Simulation summary

Ru(0001)/a-Al$_{2}$O$_{3}$/Ru(0001), O atom (bonded to 2 Al at 1.74 to 1.79 Å and 1 Ru at 2.11 Å; 2.1 Å into the amorphous Al2O3 from the electrode's outer plane) in a stack | r²SCAN ΔSCF (remark: atoms' shifts narrowly missed their lab check; one small model of the interface; the stack has a lower, rebuilt form; the shift's zero is unsure by a few tenths of an eV) | ΔBE(O 1s) vs. the mean in amorphous Al$_{2}$O$_{3}$ at 3–5.5 Å from the metal: -0.89 eV
amorphous In-Ga-Zn oxide (In:Ga:Zn = 1:1:4), Ga atom (with a share of the trapped electrons; neighbours O at 1.86, 1.89 and 1.90 Å; nearest metal Zn at 2.66 Å; 1.41 Å from the defect) at an O vacancy (charge 0; the missing O was bonded to 2 Ga and 1 Zn; nearest metals Ga at 1.4 Å, Ga at 1.6 Å, Zn at 1.7 Å, Ga at 3.1 Å and Ga at 3.5 Å) | LAK ΔSCF on r²SCAN geometries (remark: not checked against measurements; a learned potential made the glass) | ΔE$_{B}$(Ga 2p) with respect to the pristine-film Ga average: -0.30 eV
the gas-phase dissociative electron attachment e⁻ + CI → C⁻ + I | B2GP-PLYP-D3(BJ)//ωB97X-D3(BJ) (remark: not checked against measurements) | E$_{th}$ (thermochemical, 0 K): 1.41 eV
ZrO$_{2}$ (polar orthorhombic, Pca2_1) co-doped with La on 3.12% and Ga on 3.12% of cation sites, with charge-compensating vacancies on 1.56% of the O sublattice, stress-free, one quasi-random Zr30LaGaO63 cell, uniform polarization reversal with the polar and spacer layers swapping roles | DFT-LDA (remark: not checked against measurements) | ferroelectric switching barrier: 31.4 meV per formula unit | total energy change on polarization reversal with the dopant configuration frozen: 19.6 meV per formula unit | spontaneous polarisation along c, taken as half the switched charge: 50.0 μC/cm2
amorphous In$_{2}$O$_{3}$ (a-In$_{2}$O$_{3}$), In atom (bonded to 6 O at 2.09 to 2.60 Å), defect-free, quenched sample 4 | LAK on r²SCAN geometries (remark: such values missed their lab check, which had only other elements; a learned potential made the glass) | C_Q(¹¹⁵In): 163 MHz
α-quartz SiO2(10-10) with 7.6 vicinal silanols per nm², band of the bend of OH bonded to Si (mixed with the motion of the slab's own bonds; 10 modes per cell), 1.3 nm² cell | DFT (PBEsol) (remark: not checked against measurements) | infrared intensity I$_{⊥}$ (per cell, field perpendicular to the surface plane): 330 km/mol
the gas-phase oxygen transfer MoOCl3 + CO → MoCl3 + CO2 | ωB97X-D3(BJ) | activation entropy ΔS‡ at 298 K and 1 bar for the doublet pathway from isolated reactants: -166.3 J/(mol K) | zero-point energy correction to the activation enthalpy from separated reactants (doublet pathway): 6.2 kJ/mol
clean AlN(11-20), neutral Ga atom on Al's site, 1.07 nm² cell | r²SCAN+rVV10 (remark: its k-points omit Γ, so the gap may be too wide) | highest occupied level of the slab (with Ga in the top atomic layer, relative to vacuum): -6.14 eV | lowest unoccupied level of the slab (with Ga in the top atomic layer, relative to vacuum): -2.21 eV | highest occupied level of the slab (with Ga in the second atomic layer, relative to vacuum): -6.11 eV | lowest unoccupied level of the slab (with Ga in the second atomic layer, relative to vacuum): -2.10 eV
amorphous Ga$_{2}$O$_{3}$ (a-Ga$_{2}$O$_{3}$), Ga atom (bonded to 4 O; 2.57 Å from the defect) at interstitial H (charge -1; as H on metal; nearest metals Ga at 1.6 Å, Ga at 2.4 Å, Ga at 2.6 Å, Ga at 2.9 Å and Ga at 2.9 Å) | r2SCAN meta-GGA (remark: such values missed their lab check; a learned potential made the glass; the structure isn't a minimum in HSE06; usually not the lowest form at this charge) | ⁷¹Ga quadrupole coupling C_Q (eQV_zz/h): 21.6 MHz | η$_{Q}$: 0.54
gaseous ZrBr2, name: zirconium dibromide | B2GP-PLYP-D3(BJ)//ωB97X-D3(BJ) (remark: not checked against measurements; a ground state's spin is unsure) | adiabatic electron affinity E$_{ea}$: 1.53 eV | vertical detachment energy (VDE) of the anion: 1.55 eV
surface reaction Hacac(ads) → acac(ads) + H(ads) on Ir(111), Hacac: acetylacetone (enol), acac: acetylacetonate | RPBE//rev-vdW-DF2 | E$_{a}$,app (from the gas-phase reactant): 0.83 eV
N2H4 adsorbed on Ru(10-15) | r²SCAN+rVV10//rev-vdW-DF2 (remark: the same calculation in rev-vdW-DF2 missed its lab check) | chemisorption or physisorption energy (negative if bound): -2.25 eV | formation energy relative to NH$_{3}$(g) and H$_{2}$(g): -0.20 eV
magnesium-doped ZrO$_{2}$ in the polar Pca2_1 phase, Mg on 3.12% of cation sites with compensating V_O on 1.56% of O sites, clamped to the polar phase's (111) plane at 0% biaxial strain, in its own lowest orientation, one quasi-random Zr31MgO63 cell | r2SCAN meta-GGA (remark: not checked against measurements) | shortest pseudocubic lattice parameter: 5.075 Å | intermediate axis length of the pseudocubic unit cell: 5.105 Å | longest pseudocubic lattice constant: 5.280 Å
NH$_{3}$* + O* → NH$_{2}$* + OH* on Mo(111) | harmonic transition-state theory on r²SCAN+rVV10//rev-vdW-DF2 (remark: the same calculation in rev-vdW-DF2 missed its lab check on barriers) | base-10 logarithm of the per-site forward rate constant in s⁻¹ at 200 °C and unit coverages: 10.2 | base-10 logarithm of the per-site forward rate constant in s⁻¹ at 300 °C and unit coverages: 10.5 | base-10 logarithm of the per-site forward rate constant in s⁻¹ at 400 °C and unit coverages: 10.7 | log10 of the backward rate constant in site⁻¹ s⁻¹ at 300 °C and unit coverages: 9.3
bromellite (BeO), Co$_\text{Be}$ defect, in the growth that favours it most, with chemical potentials relative to the elements of 0 eV for Co and -3.52 eV for Be | r²SCAN with HSE06 band edges (remark: an unsure finite-size correction; not checked against measurements) | formation energy at the VBM for charge state -3: 25.29 eV
amorphous InGaZnO$_{4}$ with a low mass density of 5.24 g cm⁻³, Ga atom (neighbours O at 1.82, 1.85 and 1.89 Å; nearest metal Zn at 2.71 Å; 1.74 Å from the defect) with the most spin in its sphere at an O vacancy (charge +1; the missing O was bonded to 1 In, 1 Ga and 1 Zn; nearest metals Ga at 1.7 Å, In at 2.2 Å, Zn at 3.0 Å, Zn at 3.4 Å and Zn at 3.8 Å) | r2SCAN meta-GGA (remark: not checked against measurements; a learned potential made the glass; this method's Ga and In couplings were 30 to 70% too small in two measured radicals; the isotropic part lacks core polarization; this form is never the stable one in HSE06) | isotropic hyperfine parameter for ⁶⁹Ga: 1742 MHz | smallest-magnitude principal value of the ⁶⁹Ga hyperfine tensor: 1669 MHz | principal ⁶⁹Ga hyperfine coupling constant of intermediate magnitude: 1672 MHz | ⁶⁹Ga hyperfine principal value (largest in magnitude): 1885 MHz
monolayer MoS$_{2}$ capped with two WS$_{2}$ layers in an overall AbA BaB AbA registry, sites lettered from the bottom, anions in capitals, strained to a common lattice | r²SCAN+rVV10 (remark: not checked against measurements) | lattice constant a: 3.173 Å | in-plane biaxial strain of the MoS$_{2}$ layer: 0.05 % | in-plane biaxial strain of the WS$_{2}$ layer: -0.02 % | per-interface interlayer cohesive energy: 22.33 meV Å⁻² | electrostatic potential difference (vacuum above minus vacuum below): 31.5 mV | 2D electric polarization along the upward surface normal: 0.279 pC/m
otherwise H-covered Ge(110), cell's unreacted Ge-H bonds (8, held in place) around the step H2S(g) → SH* + H* (at two bonded surface atoms (bare Ge and bare Ge)), 1.4 nm² cell | PBEsol Born charges (remark: not checked against measurements; rough, from few k-points) | total infrared stretching intensity before the reaction step, polarised perpendicular to the surface: 118 km/mol
an N dangling bond (backed by two Si) near the interface of Si3N4 on the polar faces of GaN, 2.7 Å into the amorphous Si3N4 from interface 1, the Ga face, (0001), of GaN against Si3N4, total charge 0, reaction: N• + H2 → N-H + H | RPBE (remark: one path at one site in one model; the released atom ends up bonded, not free; not checked against measurements) | E$_{a}$,fwd: 0.24 eV | backward barrier: 1.65 eV | energy change of the reaction (products minus reactants): -1.42 eV
aluminum-doped HfO$_{2}$ in the polar Pca2_1 phase, Al on 6.25% of cation sites with compensating V_O on 1.56% of O sites, (001) film at 0% biaxial strain, one quasi-random Hf30Al2O63 cell | r²SCAN+rVV10 | cell volume normalised by the number of cation sites: 32.85 Å³ | avg. polar displacement of anions vs. ideal fluorite lattice sites: 0.242 Å | mean of the two in-plane normal stresses (positive in tension): 0.1 GPa
CdSe in P63mc, slip by 1/3[-1-123] on (11-22), between atomic planes 1.39 Å apart | r2SCAN meta-GGA | magnitude of the slip vector: 8.303 Å
amorphous Al2O3 with 7.2 OH per nm², H2 adsorbed on a full inhibitor layer of pivalic acid (bound by tBuCOOH + OH* → C5H9O2* + H2O; 3.6 per nm²), 1.11 nm² cell, gas at 10 Pa | transition-state theory on ωB97M-V//r²SCAN+rVV10 (remark: r2SCAN+rVV10 missed its lab check on layers' densities and losses; one patch of a glass that a learned potential made; the slab has a lower form) | log10 θ$_{eq}$ of the intact molecule at 250 °C, neglecting reactions: -7.1
TaSi$_{2}$ in P6$_{2}$22, hexagonal, W$_\text{Ta}$ defect, rich limits set by the pure elements or spontaneous vacancies, ignoring other compounds | PBEsol on r²SCAN geometries (remark: not checked against measurements) | W impurity formation energy in the Ta-rich limit, referenced to bulk W: 0.65 eV | W impurity formation energy in the Si-rich limit, referenced to bulk W: -1.09 eV
Si(111) slab with a single H atom adsorbed on every top-layer atom, band of the umbrella of CH3 bonded to Si (3 modes per cell) at the reacting site after the step Si-H* + SiMe3(NMe2) → Si-SiMe3* + HNMe2, 1.2 nm² cell | r²SCAN+rVV10 (remark: not checked against measurements; this method's intensities are noisy on Si and Ge, and weak ones by twofold or more; the product may have lower forms) | infrared intensity I$_{⊥}$ (per cell, field perpendicular to the surface plane): 2.8 km/mol
CH3C(N)NC adsorbed on Al/Co-terminated CoAl(110) | RPBE//rev-vdW-DF2 (remark: the same calculation in rev-vdW-DF2 missed its lab check; the program warned about an electronic state) | formation energy referenced to gas-phase CH$_{4}$, NH$_{3}$ and H$_{2}$: 4.71 eV
single Ti atom on free-standing monolayer 1H-MoS$_{2}$ with one S of the top layer substituted by O | HSE06+rVV10 on r²SCAN+rVV10 geometries (remark: the same calculation in r2SCAN+rVV10 missed its lab check) | energy of the transition state for crossing the sheet, with the free atom as zero: -1.05 eV | energy at the top of the pass-through path measured from the adatom state on the pristine monolayer: 1.17 eV
the gas-phase reaction Hf(nPr)4 → HfH(nPr)3 + propene | transition-state theory on ωB97M-V//PBE0-D3(BJ) (remark: not checked against measurements; the saddle lies below the separated products) | lg(k∞/s⁻¹) at T = 200 °C: 0.0 | lg(k∞/s⁻¹) at T = 300 °C: 2.3 | lg(k∞/s⁻¹) at T = 400 °C: 3.9
gaseous TeOBr, name: bromooxotellurium | binary-encounter-Bethe (BEB) theory on Hartree-Fock orbitals with an ωB97M-V threshold (remark: not checked against measurements) | total electron-impact ionization cross section Q$_{ion}$(10 eV): 0.0999 Å² | total electron-impact ionization cross section Q$_{ion}$(12 eV): 0.527 Å² | total electron-impact ionization cross section Q$_{ion}$(15 eV): 1.92 Å² | total electron-impact ionization cross section Q$_{ion}$(20 eV): 4.19 Å² | total electron-impact ionization cross section Q$_{ion}$(30 eV): 7.05 Å² | total electron-impact ionization cross section Q$_{ion}$(50 eV): 9.13 Å²
non-crystalline Al$_{2}$SiO$_{5}$, one triplet O2 molecule | transition-state theory on rev-vdW-DF2 on r²SCAN+rVV10 geometries (remark: not checked against measurements; a learned potential made the glass; the search can miss sites where the gas takes an electron or reacts; uncertain by an order of magnitude or more; a real film may be far more permeable) | log10 permeability in mol/(m s Pa) at 25 °C (dilute-gas limit, median of 5 cells): -57.1 | log10 permeability in mol/(m s Pa) at 200 °C (dilute-gas limit, median of 5 cells): -41.7 | log10 permeability in mol/(m s Pa) at 400 °C (dilute-gas limit, median of 5 cells): -33.9 | log10 permeability in mol/(m s Pa) at 900 °C (dilute-gas limit, median of 5 cells): -25.9
β-Si3N4(0001) with 6.0 NH2 and 6.0 NH per nm², after replacing 6.0 NH2 per nm² by Br, reaction NH2(surface) + HBr(g) → Br(surface) + NH3(g), 1.50 nm² cell | HSE06//r²SCAN+rVV10 (remark: not checked against measurements) | average reaction energy from zero to this coverage: -0.24 eV | average reaction energy from 4.0 per nm² to this coverage: -0.11 eV
W in Im$\bar{3}$m, cubic, Fe$_\text{W}$ defect | r2SCAN meta-GGA | relaxation volume in a 216-site supercell: -3.1 Å³ | minimum interatomic distance between the defect atom and W: 2.73 Å | Bader charge of the Fe defect atom: 0.12 e | local magnetic moment of the Fe defect atom, positive when parallel to the cell's total moment: 2.74 μB
amorphous HfO2 with 6.7 F per nm², ligand transfer F* + SnCl4 → Cl* + SnFCl3, which hands Cl to a top Hf atom (originally bonded to 5 F and 1 O), 1.19 nm² cell | transition-state theory on HSE06-D3(BJ)//r²SCAN+rVV10 (remark: r2SCAN+rVV10 missed its lab check on barriers; a higher saddle may lie on the way; a lower path may exist; one patch of a glass that a learned potential made; the barrier may be largely the molecule's release from another site; the products lie above the transition state; the surface is metastable, as it has a lower form) | log10 of the rate in s⁻¹ at which a free site reacts over the barrier with the gas at 1 Torr, 250 °C: 2.3 | log10 of the rate in s⁻¹ at which a free site reacts over the barrier with the gas at 1 Torr, 350 °C: 1.9 | lg(k/s⁻¹) at 150 °C, reactant already adsorbed: 1.0 | lg(k/s⁻¹) at 250 °C, reactant already adsorbed: 3.1 | lg(k/s⁻¹) at 350 °C, reactant already adsorbed: 4.6